DFT results

rhombohedral Ba3SiS4O (R3m, no. 160), at 1.5 GPa
functional: r2SCAN
calculated lowest direct band-gap energy E_dir: 3.271 eV